First-principles data

LiTm$_{2}$PS$_{2}$ (P$\bar{3}$m1), (01$\bar{1}$2) surface plane, against: TiO2
functional: G0W0@r²SCAN, with the vacuum from r²SCAN
remark: 4f levels left out
quasiparticle ionisation energy (IE) from G_0W_0: 5.33 eV
EA (G0W0): 3.70 eV

D022 VAl3 (I4/mmm)
functional: r2SCAN
bulk modulus K: 132 GPa

La$_{3}$MgO (Pm$\bar{3}$m), (111) surface plane
functional: r²SCAN+rVV10
electron work function: 3.3 eV

La$_{2}$N$_{3}$H$_{3}$ (C2/m), compare: mixture
functional: RPBE against the same mixture relaxed again
RPBE energy relative to the mixture of competing phases: -30 meV/atom

ScTi$_{5}$N$_{4}$ (C2/m), (11$\bar{2}$) surface plane
functional: r2SCAN
electron work function: 3.2 eV

RbY$_{10}$O$_{10}$ (I4/mmm)
functional: r²SCAN+rVV10
density ρ: 3.85 g/cm3
decomposition energy (negative if stable): 85 meV/atom
cohesive energy per atom: 6.49 eV atom⁻¹
density of states at the Fermi level: 0.36 per eV per atom

AcMgFe$_{7}$Sc$_{15}$S$_{32}$ (R3m)
functional: r2SCAN
net magnetization: 0.1 Bohr magnetons per atom

Sr$_{10}$As$_{2}$Se$_{7}$ (P2$_{1}$/c)
functional: HSE06
computed energy band gap: 1.9 eV

Li$_{2}$CdSiSe$_{4}$ (Pmn2$_{1}$)
functional: evGW0
computed energy band gap: 3.8 eV

(NH$_{4}$)$_{3}$NaSn$_{4}$F$_{12}$ (P1), (100) surface plane
functional: r2SCAN
γ$_{surf}$: 0.2 J/m^2

AcBiAl2O6 (R3)
functional: HSE06
computed direct gap E$_{g}$^dir: 4.91 eV
density ρ: 8.64 g/cm3
decomposition energy (negative if stable): 48 meV/atom

NiGaSn (R$\bar{3}$m)
functional: PBEsol
ΔE$_{f}$: -0.3 eV atom⁻¹

ordered In$_{0.5}$Al$_{1.5}$O$_{3}$ (Pna2$_{1}$)
functional: r2SCAN
hydrogenic donor binding energy: 45.1 meV
a$_{B}$* of a hydrogen-like donor: 12.8 angstrom
static permittivity ε$_{s}$ in the screened Coulomb potential of a point charge: 12.4

Si$_{39}$C$_{41}$ (C2)
functional: r2SCAN
density ρ: 3.23 g/cm3
decomposition energy (negative if stable): 39 meV/atom
cohesive energy per atom: 6.43 eV atom⁻¹

Ca$_{2}$Rh$_{3}$Si (R$\bar{3}$m)
functional: r2SCAN
G-modulus: 56 GPa
Young's modulus: 147 GPa

Mg$_{2}$SnSiP$_{4}$ (I$\bar{4}$), lithium incorporated on the magnesium sublattice ($\mathrm{Li_{Mg}}$)
functional: r²SCAN, against HSE06's band edges
deepest defect transition level, from the nearer of the VBM and CBM: 0.45 eV
dopant acceptor level above the VBM: 0.45 eV

Fe$_{5}$GaGe$_{2}$ (I4/mmm)
functional: r2SCAN
elongation ratio of the Wulff shape: 1.08
flatness of the minimum-surface-energy crystal shape: 1
mean specific surface energy of the Wulff polyhedron: 1.25 J/m^2
formation energy E$_{f}$ of 5 nm NPs: 0.148 eV atom⁻¹
degree of sphericity of the equilibrium crystal habit: 0.90

La$_{2}$Si$_{2}$O$_{7}$ (P2$_{1}$/c)
functional: HSE06
remark: without LO-TO splitting
highest optical phonon frequency at Γ: 1035 cm-1

Bi$_{7}$Cu$_{11}$Sb$_{5}$S$_{23}$ (Pm)
functional: r2SCAN
ΔE$_{f}$: -0.3 eV atom⁻¹

Ta$_{4}$MoFe (P4/mmm)
functional: r2SCAN
G-modulus: 85 GPa
Young's modulus: 225 GPa

TiPd$_{4}$Zn$_{3}$ (P2$_{1}$/m)
functional: r2SCAN
density ρ: 9.73 g/cm3
decomposition energy (negative if stable): 21 meV/atom
cohesive energy per atom: 3.78 eV atom⁻¹
density of states at the Fermi level: 0.38 per eV per atom

MgV$_{2}$O$_{6}$ (P$\bar{3}$1m)
functional: r2SCAN
G-modulus: 80 GPa
Young's modulus: 203 GPa

ordered Hf$_{0.25}$Ti$_{0.75}$Ru (Im$\bar{3}$m)
functional: r2SCAN
bulk modulus K: 222 GPa

Zn$_{12}$TiS$_{13}$ (I$\bar{4}$)
functional: HSE06
remark: the magnetic order is undecided
net magnetization: 0.0 Bohr magnetons per atom

Cu$_{3}$Cd$_{2}$In$_{3}$Si$_{4}$S$_{16}$ (P$\bar{4}$)
functional: r2SCAN
cell volume per atom: 22 Å³/atom

LiTi$_{3}$O$_{4}$ (P$\bar{3}$1m)
functional: r2SCAN
bulk modulus K: 127 GPa

HgCd$_{2}$SeS$_{2}$ (Cmc2$_{1}$), (100) surface plane
functional: r²SCAN+rVV10
γ$_{surf}$: 0.4 J/m^2

Gd2FeSbO7 (Imma)
functional: r²SCAN+U
ΔE$_{f}$: -2.7 eV atom⁻¹

CsTb$_{7}$Ni$_{4}$Cu$_{12}$Si$_{14}$As$_{2}$ (P4/mmm)
functional: r2SCAN
ΔE$_{f}$: -0.7 eV atom⁻¹

WMo2Te6 (Cm)
functional: r²SCAN+rVV10
G-modulus: 27 GPa
Young's modulus: 66 GPa

LaYO2(CN2) (P2/m)
functional: r²SCAN+rVV10
computed energy band gap: 4.0 eV

HgSi$_{2}$O$_{4}$ (Imma)
functional: HSE06
ΔE$_{f}$: -2.5 eV atom⁻¹